When CdBF5 (No. 15) is calculated with hybrid DFT (HSE06), the calculated minimum vertical gap between the valence and conduction bands is 6.67 eV and the calculated band gap in the presence of spin-orbit coupling is 6.66 eV.

When TlAgPuCl5 (C2/c) is calculated with hybrid DFT (HSE06), the calculated minimum vertical gap between the valence and conduction bands is 3.49 eV.

We ran hybrid DFT (HSE06) on In2PoS2 (No. 109) and found that its calculated minimum vertical gap between the valence and conduction bands is 2.08 eV, its calculated band gap in the presence of spin-orbit coupling is 1.69 eV and its calculated minimum direct band gap with spin-orbit coupling is 1.71 eV.

We ran DFT (r2SCAN) on Pa2Na3KS6 (No. 12) and found that its calculated minimum vertical gap between the valence and conduction bands is 0.66 eV and its calculated band gap in the presence of spin-orbit coupling is 0.50 eV.

We ran DFT (r2SCAN) on RuMgNaCl6 (No. 163) and found that its calculated minimum vertical gap between the valence and conduction bands is 0.63 eV.

When C8H7FO3 (No. 5) is calculated with hybrid DFT (HSE06), the calculated minimum vertical gap between the valence and conduction bands is 4.53 eV and the calculated band gap in the presence of spin-orbit coupling is 4.44 eV.

When TiO2 (Pbca) is measured, the band gap is 3.0 eV (brookite). We ran GW (G0W0@r²SCAN) on brookite (TiO2) and found that its calculated minimum vertical gap between the valence and conduction bands is 3.92 eV, its quasiparticle weight at the valence band maximum is 0.73 and its QP weight at the CBM is 0.74.

We ran hybrid DFT (HSE06) on MoCr3Na3O8 (No. 12) and found that its calculated minimum vertical gap between the valence and conduction bands is 1.65 eV.